First-principles data

ωB97M(2)//PBE0-D3(BJ) gives the gas-phase reaction WEt6 + NH3 → WEt5(NH2) + C2H6 (remark: not checked against measurements; the barrier from the reactants' complex may be much higher) a ΔH‡ (298 K), one step, relative to separated reactants of 75.2 kJ/mol.
r2SCAN-D4//ωB97X-D3(BJ) (ωB97X-V for some structures) gives the gas-phase formation of Mo(SiHCl₂)Cl₃ and HCl from MoCl₄ and SiH₂Cl₂ by silylation (remark: not checked against measurements) a transition-state enthalpy relative to the separated reactants at 298 K for the triplet pathway of 124.8 kJ/mol.
PBE0-D3(BJ) predicts that the gas-phase reaction PH2Ph → PH + C6H6 (remark: not checked against measurements; a structure keeps a stray imaginary mode; the products need a change of spin) has a one-step activation enthalpy at 298 K of 230.0 kJ/mol and an activation entropy ΔS‡ at T = 298 K and p = 1 bar for a single step of -5 J/(mol K).
ωB97M(2)//PBE0-D3(BJ) gives the gas-phase reaction MoOBr3 + H2 → Mo(O)HBr2 + HBr (remark: not checked against measurements) a ΔH‡ (298 K), one step, relative to separated reactants of 110.1 kJ/mol.
ωB97M(2)//PBE0-D3(BJ) predicts that the gas-phase reaction Rh(iPr-amd)(cod) + H2 → RhH(cod) + HiPr-amd (cod: 1,5-cyclooctadiene, iPr-amd: N,N'-diisopropylacetamidinato) (remark: not checked against measurements; the saddle lies below the separated products; oxidative addition wasn't searched) has a ΔH‡ (298 K), one step, relative to separated reactants of 76.6 kJ/mol.
r2SCAN-D4//ωB97X-D3(BJ) predicts that the protolysis reaction TiCl₄(g) + HN(CH₃)₂(g) → Ti(N(CH₃)₂)Cl₃(g) + HCl(g) (remark: the same calculation in ωB97M-V missed its lab check on activation energies) has a H(TS) − H(separated reactants) at 298 K on the singlet (S = 0) surface of 33.3 kJ/mol.
PBE0-D3(BJ) predicts that the gas-phase reaction BiH2(OiPr) → BiH + iPrOH (remark: not checked against measurements; the products need a change of spin) has a one-step activation enthalpy at 298 K of 140.6 kJ/mol and an activation entropy ΔS‡ at T = 298 K and p = 1 bar for a single step of -3 J/(mol K).
PBE0-D3(BJ) gives the gas-phase reaction Al(CH2CHCH2)I2 → Al(CH2CHCH)I + HI (remark: the same calculation in ωB97M-V missed its lab check on main-group barriers; the saddle lies below the separated products) a ΔH‡(298 K), single step of 213.2 kJ/mol and a one-step entropy of activation (298 K, 1 bar) of -4 J/(mol K).